Relaxed structures from a DFT study of a Si vacancy near the interface of nitrided SiO2 on the polar faces of 4H-SiC

They can include metastable forms and reference structures, such as a clean host or a free molecule. Learned potentials proposed many of the starting structures, and made any amorphous part.

A periodic cell (C166H6N26O124Si243, charge -2, net moment 2 μB), relaxed in HSE06:
565
Lattice="10.6704 11.089 0 -11.524 11.089 0 -0.4669 -0.38 26.8402" pbc="T T T"
C -3.533 11.788 0.56
C 7.566 11.79 0.556
C 3.291 7.293 0.708
C 0.207 7.946 0.695
C 1.606 13.149 0.732
C -9.491 13.151 0.728
C 2.864 18.379 0.704
C -0.221 19.033 0.694
C -0.965 2.94 0.817
C -4.76 6.518 0.766
C -1.393 14.027 0.821
C -5.187 17.608 0.768
C 1.217 5.061 0.881
N -2.721 8.786 0.91
N 8.374 8.786 0.908
N -5.689 9.564 0.89
N 5.407 9.566 0.893
N -0.551 10.97 0.92
N 10.546 10.969 0.914
N -6.514 12.466 0.944
N 4.581 12.465 0.947
C 0.789 16.147 0.884
N -1.848 5.825 1.026
N -8.644 10.248 0.958
N 2.452 10.249 0.964
N -4.427 14.698 0.992
N 6.669 14.698 0.99
N -7.327 15.375 0.993
N 3.769 15.372 0.995
N -2.276 16.913 1.028
Si -6.07 7.854 1.309
Si 5.028 7.856 1.312
Si -1.05 9.287 1.319
Si -3.992 10.006 1.28
Si 7.105 10.007 1.279
Si -1.792 12.222 1.332
Si 9.306 12.222 1.328
Si 1.567 19.638 1.349
Si -1.477 20.376 1.316
Si 0.768 3.334 1.444
Si 2.948 5.518 1.446
Si -3.05 7.077 1.425
Si 1.993 8.55 1.353
Si -6.956 10.758 1.386
Si 4.141 10.758 1.39
Si -9.944 11.412 1.377
Si 1.153 11.412 1.383
Si -4.84 12.992 1.371
Si 6.257 12.991 1.37
Si -7.761 13.679 1.385
Si 3.336 13.678 1.389
Si 0.34 14.421 1.448
Si 2.52 16.605 1.447
Si -3.477 18.166 1.425
Si -2.321 4.137 1.453
Si -0.159 6.251 1.486
Si -2.748 15.226 1.456
Si -5.68 15.868 1.458
Si 5.417 15.867 1.457
Si -0.587 17.338 1.487
C -6.104 7.774 3.215
C 4.993 7.774 3.218
C 1.992 8.497 3.244
C -0.971 9.239 3.225
C -3.968 10.03 3.2
C 7.13 10.031 3.199
C -1.84 12.222 3.229
C 9.257 12.223 3.223
C 1.566 19.585 3.238
C -1.398 20.327 3.219
C 0.747 3.336 3.302
C -2.267 4.09 3.311
C 2.884 5.567 3.307
C -0.119 6.291 3.33
C -3.12 7.058 3.293
C -6.954 10.733 3.263
C 4.143 10.734 3.269
C -9.945 11.468 3.257
C 1.153 11.468 3.266
C -4.811 12.945 3.254
C 6.284 12.945 3.254
C -7.809 13.682 3.27
C 3.287 13.681 3.276
C 0.32 14.423 3.309
C -2.693 15.177 3.317
C -5.667 15.92 3.316
C 5.429 15.919 3.317
C 2.456 16.654 3.308
C -0.547 17.376 3.331
C -3.547 18.147 3.293
Si 0.301 1.605 3.894
Si 2.455 3.831 3.926
Si -0.551 4.563 3.933
Si -3.541 5.33 3.937
Si 4.583 6.064 3.924
Si 1.591 6.787 3.925
Si -1.409 7.539 3.921
Si -4.4 8.3 3.878
Si 6.7 8.3 3.879
Si -7.389 9.007 3.881
Si 3.71 9.006 3.883
Si 0.722 9.739 3.889
Si -2.26 10.487 3.863
Si 8.839 10.487 3.86
Si -5.247 11.231 3.894
Si 5.852 11.23 3.896
Si -8.237 11.959 3.903
Si 2.861 11.959 3.91
Si -0.127 12.694 3.902
Si -3.117 13.442 3.907
Si 7.98 13.443 3.902
Si -6.094 14.18 3.911
Si 5.001 14.18 3.914
Si 2.028 14.92 3.93
Si -0.977 15.651 3.939
Si -3.968 16.42 3.94
Si 4.156 17.154 3.923
Si 1.163 17.876 3.922
Si -1.835 18.627 3.919
Si 0.295 20.828 3.884
C 0.299 1.609 5.773
C 2.448 3.835 5.798
C -0.553 4.574 5.8
C -3.542 5.328 5.81
C 4.58 6.064 5.804
C 1.588 6.79 5.807
C -1.411 7.539 5.801
C -4.405 8.285 5.78
C 6.695 8.285 5.78
C -7.389 9.006 5.779
C 3.711 9.004 5.783
C 0.727 9.736 5.781
C -2.263 10.48 5.762
C 8.836 10.481 5.756
C -5.247 11.229 5.786
C 5.85 11.228 5.79
C -8.233 11.963 5.784
C 2.864 11.963 5.797
C -0.127 12.696 5.787
C -3.112 13.44 5.793
C 7.983 13.444 5.784
C -6.086 14.185 5.788
C 5.006 14.184 5.796
C 2.021 14.925 5.806
C -0.976 15.658 5.811
C -3.968 16.416 5.814
C 4.152 17.156 5.804
C 1.159 17.879 5.802
C -1.838 18.624 5.795
C 0.299 20.825 5.769
Si 0.731 3.337 6.407
Si -2.265 4.086 6.413
Si 2.875 5.559 6.429
Si -0.129 6.303 6.419
Si -3.122 7.053 6.428
Si -6.108 7.79 6.433
Si 4.996 7.784 6.43
Si 2.008 8.512 6.432
Si -0.981 9.259 6.42
Si -3.973 10.001 6.419
Si 7.134 10.001 6.42
Si -6.957 10.734 6.421
Si 4.144 10.729 6.423
Si -9.943 11.459 6.401
Si 1.155 11.459 6.406
Si -1.836 12.199 6.403
Si 9.264 12.203 6.397
Si -4.819 12.949 6.428
Si 6.283 12.95 6.426
Si -7.79 13.688 6.41
Si 3.302 13.691 6.42
Si 0.309 14.425 6.418
Si -2.692 15.174 6.417
Si -5.673 15.912 6.435
Si 5.424 15.916 6.432
Si 2.448 16.656 6.427
Si -0.556 17.395 6.421
Si -3.544 18.141 6.432
Si 1.576 19.603 6.43
Si -1.404 20.345 6.417
C -1.408 1.113 8.256
C 0.726 3.343 8.265
C -2.273 4.093 8.278
C -5.252 4.826 8.313
C 2.877 5.557 8.302
C -0.135 6.31 8.289
C -3.12 7.049 8.314
C -6.111 7.785 8.319
C 4.994 7.778 8.315
C -9.099 8.511 8.309
C 2.007 8.51 8.322
C -0.979 9.262 8.307
C -3.975 9.997 8.307
C 7.133 9.997 8.307
C -6.958 10.734 8.302
C 4.142 10.727 8.313
C -9.94 11.455 8.266
C 1.159 11.453 8.28
C -1.835 12.193 8.276
C -4.82 12.952 8.312
C 6.281 12.953 8.308
C -7.779 13.691 8.267
C 3.307 13.694 8.292
C 0.31 14.426 8.292
C -2.699 15.179 8.283
C -5.679 15.91 8.318
C 2.45 16.656 8.299
C -0.561 17.399 8.291
C -3.542 18.137 8.317
C -1.402 20.345 8.29
Si -1 2.837 8.864
Si -3.965 3.596 8.939
Si 1.159 5.085 8.9
Si -1.832 5.806 8.935
Si -2.689 8.776 8.943
Si -11.64 10.986 8.94
Si -0.543 10.984 8.935
Si -3.542 11.72 8.94
Si 7.573 11.723 8.945
Si -6.537 12.454 8.95
Si 4.574 12.457 8.942
Si -9.49 13.174 8.866
Si 1.609 13.168 8.888
Si -1.433 13.928 8.867
Si -4.396 14.681 8.944
Si 0.736 16.19 8.893
Si -2.256 16.897 8.939
Si -4.831 6.554 8.951
Si -7.82 7.292 8.972
Si 3.289 7.274 8.962
Si 0.292 8.021 8.953
Si -5.69 9.507 8.964
Si 5.428 9.496 8.953
Si -8.673 10.24 8.964
Si 2.433 10.234 8.957
Si -7.386 15.401 8.964
Si 3.715 15.42 8.953
Si -5.249 17.634 8.952
Si -0.134 19.12 8.959
Si -3.098 19.867 8.955
C 2.09 2.228 10.647
C -1.017 2.846 10.707
C 1.619 13.156 10.744
C -1.439 13.925 10.711
C 0.737 16.195 10.749
C -3.963 3.604 10.827
C 1.152 5.118 10.757
C -1.831 5.808 10.83
C -4.828 6.552 10.841
C -2.682 8.784 10.832
C 5.42 9.485 10.847
C -8.567 10.119 10.793
C -0.534 10.995 10.834
C 10.426 10.954 10.755
C -3.535 11.725 10.832
C 7.559 11.736 10.834
C -6.532 12.456 10.845
C 4.563 12.456 10.831
C -4.385 14.685 10.833
C -2.253 16.887 10.835
C -5.247 17.632 10.842
C -3.103 19.86 10.844
C -7.826 7.264 10.874
C 3.281 7.268 10.862
C 0.279 8.025 10.853
C -5.681 9.495 10.863
C 2.426 10.229 10.863
C -7.373 15.409 10.87
C 3.719 15.416 10.855
C -0.15 19.101 10.864
Si 0.305 14.426 11.138
Si 0.734 3.316 11.154
Si -1.347 1.145 11.44
Si -2.228 4.065 11.433
Si -3.111 7.052 11.432
Si -1.817 12.235 11.43
Si -4.833 12.961 11.447
Si 6.276 12.965 11.437
Si -2.661 15.154 11.436
Si -3.532 18.14 11.441
Si -5.233 4.826 11.476
Si 2.84 5.529 11.49
Si -0.124 6.281 11.485
Si -6.124 7.763 11.497
Si 4.989 7.75 11.492
Si -9.132 8.521 11.511
Si 1.986 8.492 11.482
Si -0.978 9.282 11.467
Si -3.981 10.004 11.459
Si 7.135 10.007 11.453
Si -6.993 10.743 11.497
Si 4.145 10.726 11.458
Si 1.164 11.484 11.497
Si -7.849 13.657 11.492
Si 3.278 13.69 11.457
Si -5.664 15.908 11.481
Si 2.416 16.631 11.491
Si -0.549 17.371 11.49
Si -1.374 20.398 11.493
C 0.736 3.301 12.876
C 0.308 14.417 12.86
C -1.359 1.177 13.335
C -2.195 4.055 13.347
C -3.1 7.063 13.295
C -3.985 10.014 13.345
C 7.115 10.014 13.339
C 4.138 10.713 13.347
C -1.794 12.26 13.323
C -4.84 12.973 13.317
C 6.257 12.978 13.305
C -3.523 18.145 13.307
C -5.193 4.835 13.389
C 2.822 5.505 13.422
C -0.133 6.258 13.428
C -6.134 7.725 13.417
C 4.97 7.722 13.412
C -9.144 8.493 13.401
C 1.967 8.486 13.367
C -0.982 9.313 13.373
C -6.98 10.72 13.397
C -7.849 13.691 13.41
C 3.261 13.701 13.364
C -2.621 15.138 13.352
C -5.621 15.918 13.391
C 2.396 16.588 13.426
C -0.558 17.337 13.442
C -1.402 20.405 13.412
C 1.165 11.506 13.482
Si 0.4 1.805 13.941
Si -2.674 2.356 13.909
Si 2.198 3.734 13.894
Si -0.364 4.374 13.886
Si -3.43 5.332 13.911
Si -1.417 7.582 13.942
Si -7.431 8.986 13.947
Si 3.685 8.981 13.919
Si -2.287 10.553 13.93
Si 8.821 10.565 13.943
Si 5.834 11.253 13.934
C -9.963 11.524 13.946
Si -0.069 12.929 13.88
Si -3.115 13.446 13.918
Si 1.784 14.826 13.875
Si -0.801 15.472 13.887
Si -3.866 16.417 13.919
Si -6.548 5.968 14.047
Si 4.547 5.958 14.046
Si -4.403 8.267 13.962
Si 6.704 8.27 13.962
Si -5.278 11.251 13.957
Si 2.909 11.978 13.993
Si -6.115 14.213 13.992
Si 4.997 14.218 13.979
Si -1.842 18.68 13.963
Si 1.562 6.726 14.069
Si 0.718 9.745 14.054
Si -10.375 9.802 14.146
Si -8.251 11.968 14.116
Si 1.133 17.822 14.083
C 0.715 3.381 15.19
C 0.31 14.381 15.169
H -4.379 8.26 15.443
H 6.71 8.264 15.444
O -3.142 5.464 15.528
O 3.481 8.942 15.542
O -3.583 16.519 15.537
O -2.722 2.203 15.553
O -7.609 8.879 15.575
O -2.489 10.734 15.572
O 8.539 10.744 15.581
O 3.208 12.061 15.62
O -3.084 13.278 15.56
O 4.55 5.674 15.692
N -1.586 7.783 15.66
N -5.157 11.505 15.702
N 5.868 11.506 15.681
O -7.774 12.086 15.713
N 4.939 14.196 15.744
O 4.129 16.767 15.692
N -2.02 18.824 15.685
N 0.733 9.438 15.804
N -6.079 14.215 15.759
N 1.622 6.803 15.855
N 1.203 17.808 15.874
N 0.311 20.404 15.883
Si -3.541 11.841 16.181
Si 7.493 11.855 16.172
H 0.704 3.396 16.278
Si -8.964 8.362 16.302
Si 2.123 8.442 16.271
Si -6.369 12.582 16.319
Si 4.626 12.558 16.275
H 0.293 14.348 16.257
Si -2.114 6.333 16.419
Si -2.534 17.367 16.426
O -0.756 5.462 16.729
Si -0.617 8.783 16.684
Si -6.5 15.587 16.725
Si 4.585 15.585 16.721
O -1.175 16.471 16.696
Si -1.036 19.789 16.733
Si 0.604 6.266 17.168
Si 0.176 17.279 17.179
O -4.972 5.168 17.708
O -2.888 6.791 17.735
O 0.038 7.698 17.717
O -5.418 16.275 17.733
O -8.491 8.307 17.833
O 2.581 8.452 17.802
O -1.314 9.694 17.83
O -3.539 11.947 17.767
O 7.482 11.975 17.755
O -7.593 15.007 17.826
O 3.5 15.024 17.837
O -3.281 17.808 17.763
O -0.427 18.678 17.767
O 4.467 12.606 17.895
O -6.485 12.652 17.947
O -1.749 20.718 17.859
Si -4.221 6.346 18.509
Si -4.638 17.433 18.528
O 1.156 5.67 18.602
O 0.72 16.679 18.619
O -5.147 7.661 18.698
O 5.993 7.688 18.692
Si -7.488 13.667 18.741
Si 3.567 13.675 18.74
O 0.292 0.631 18.812
O -0.15 11.747 18.836
O -8.951 13.008 18.912
O 2.082 13.081 18.956
Si -1.082 10.47 19.218
Si 7.206 11.48 19.25
Si -1.504 21.545 19.21
Si -8.627 8.799 19.341
Si 2.472 8.864 19.337
O -5.058 10.326 19.292
O 6.04 10.348 19.31
O -9.043 10.358 19.328
Si -3.889 11.456 19.251
O 2.075 10.43 19.387
Si -9.776 11.786 19.52
Si 1.294 11.836 19.566
Si -5.564 8.835 19.729
Si 5.547 8.849 19.725
O -2.522 10.817 19.792
O 8.585 10.857 19.767
O -3.647 5.81 19.917
Si 0.687 6.389 20.014
O -7.15 8.774 19.991
O 3.956 8.781 19.96
O -4.095 16.902 19.951
Si 0.248 17.431 20.015
O -0.95 6.218 20.124
O 1.441 7.846 20.079
O -4.113 12.791 20.132
O 6.986 12.817 20.129
O -1.388 17.277 20.134
O 1.008 18.885 20.099
O -6.932 13.897 20.237
O 4.182 13.867 20.217
O -0.369 9.825 20.567
O -0.81 20.907 20.573
Si -2.288 5.515 20.739
O -2.172 3.886 20.849
O -2.609 14.954 20.838
Si -2.726 16.583 20.75
O -4.875 8.467 21.137
O 6.215 8.476 21.14
O -10.061 11.937 21.126
O 0.991 11.972 21.167
Si -3.185 2.707 21.323
Si -3.612 13.774 21.325
O 1.191 5.682 21.391
O 0.749 16.726 21.398
Si -6.404 13.697 21.741
Si 4.698 13.698 21.733
Si -10.875 10.698 21.813
Si 0.215 10.695 21.828
O -4.978 14.455 21.887
O 6.113 14.475 21.875
O -2.531 6.11 22.214
O -3.478 10.41 22.172
O 7.648 10.406 22.16
O -6.094 12.158 22.168
O 5.022 12.166 22.17
O -2.953 17.163 22.234
O -2.469 1.841 22.493
Si -4.483 9.202 22.499
Si 6.634 9.208 22.496
O -2.884 12.916 22.494
O -0.549 0.112 22.753
O -9.84 9.935 22.803
O 1.269 9.937 22.799
O -0.991 11.152 22.776
O -7.522 14.207 22.773
O 3.566 14.203 22.754
Si 1.293 5.785 22.994
Si -2.548 11.417 23.007
Si 8.56 11.433 22.995
Si 0.859 16.855 22.997
O -5.764 9.812 23.259
O 5.361 9.823 23.268
O -3.758 8.143 23.432
O 7.356 8.138 23.419
O 1.844 4.372 23.518
Si -3.363 6.594 23.488
O 2.335 6.923 23.462
Si -6.233 11.323 23.545
Si 4.877 11.33 23.547
O 1.414 15.45 23.536
Si -3.788 17.675 23.492
O 1.902 17.998 23.455
O -4.693 5.695 23.687
O -5.127 16.788 23.69
O -0.091 6.112 23.751
O -0.522 17.19 23.757
O -7.789 11.298 23.893
O 3.318 11.301 23.882
Si 3.187 3.668 24.038
Si 2.765 14.747 24.035
Si -9.063 10.363 24.163
Si 2.044 10.369 24.16
O -2.894 11.103 24.574
O 8.208 11.116 24.561
O -6.52 7.313 24.665
O 4.582 7.323 24.678
O 4.188 4.694 24.784
Si -5.806 5.866 24.834
Si 5.288 5.871 24.84
O -2.451 6.533 24.799
Si -8.114 7.518 24.791
Si 2.988 7.529 24.799
O -5.37 11.951 24.785
O 5.729 11.962 24.79
O 3.775 15.768 24.775
O -2.883 17.621 24.81
O -8.549 9.049 24.922
O 2.559 9.06 24.927
Si -0.967 6.05 25.11
O -10.008 11.234 25.133
O 1.095 11.236 25.129
O -8.882 13.638 25.07
O 2.227 13.629 25.073
Si -1.399 17.133 25.114
O -0.046 2.171 25.229
O -0.469 13.259 25.234
O -2.814 2.367 25.364
O -3.241 13.447 25.367
O -1.115 4.473 25.485
Si -3.913 11.949 25.526
Si 7.19 11.955 25.523
O -1.55 15.556 25.489
Si 1.43 1.662 25.696
Si 1.008 12.75 25.698
Si -1.356 2.914 25.845
Si -1.784 13.997 25.848
O 2.547 6.724 26.142
O -0.297 7.144 26.139
O 2.125 17.802 26.138
O -0.723 18.225 26.14
O -4.998 5.887 26.223
O -5.424 16.975 26.226
H 0.791 4.688 26.633
H 0.363 15.771 26.635
